* hydroxylated low-cristobalite SiO₂(101) with 4.9 non-geminal silanols per nm², etch step (*CH2)2(*O)SiF + CH3F(g) → (*CH2)(*O)SiF2 + *CH2(CH3) (CH3F breaking the Si-C back bond; CH2 in place of two of the site's O neighbours), surface area of 1.63 nm² per cell: r²SCAN+rVV10 ZPE correction to E_a (from the adsorbed state) -0.10 eV, ΔZPE of the transition state relative to the separated reactants -0.07 eV, zero-point energy contribution to the adsorption energy prior to reaction 0.03 eV, zero-point energy correction to the reaction energy, from separated reactants to product 0.16 eV
* indium gallium zinc oxide (R3m), antimony incorporated on the zinc sublattice (Sb_Zn), Δμ_i = 0 for all elements, relative to the elemental phases: rev-vdW-DF2 with HSE06 band edges (remark: an unsure finite-size correction; not checked against measurements) defect formation energy with E_F halfway between the VBM and CBM -0.07 eV, equilibrium charge state for a mid-gap Fermi level 3 e